First-principles data

Compound; Theory; Remark; Shortest bond from adsorbate C to surface Ni [Å]; Longest C-H bond length within the adsorbate [Å]; C-C bond length within the adsorbate [Å]; C-I bond length within the adsorbate [Å]
CH2CH2I adsorbed on the Ni(111) surface; rev-vdW-DF2; some starts fell apart, so it may be short-lived; 2.10; 1.14; 1.51; 2.24